First-principles data

Hf<sub>2</sub>CuSi<sub>4</sub> (hafnium copper silicide) (Cmcm, #63) (after r2SCAN structural relaxation, unit cell with c < a < b) was studied in PBEsol + Boltzmann transport with a constant relaxation time (remark: the same calculation in r2SCAN missed its lab check on Hall coefficients for a constant mean free path; a component's sign depends on the scattering that is assumed; so anisotropic that a polycrystal's value can lie far from the mean), where its ordinary Hall effect (OHE) coefficient in a weak a-axis magnetic field at 295 K (negative for electrons) equals 7.87 ×10⁻¹⁰ m³/C, its ordinary Hall coefficient R<sub>0</sub> at 295 K in a weak field parallel to b (negative for electron-like carriers) equals -1.45 ×10⁻¹⁰ m³/C, its ordinary weak-field Hall coefficient at 295 K with the field along the c axis (negative for electron-like carriers) equals 7.00 ×10⁻¹⁰ m³/C and its 295 K ordinary Hall coeff. (low field, avg. over directions, − for electrons, + for holes) equals 4.47 ×10⁻¹⁰ m³/C.

CsCl-type TlLa (r²SCAN geometry) was studied in LAK + Boltzmann transport with a constant mean free path (remark: the same calculation in r2SCAN missed its lab check; the mean Hall coefficient's sign depends on the scattering that is assumed), where its low-field ordinary Hall constant at 295 K (positive if hole-like) equals 3.45 ×10⁻¹⁰ m³/C.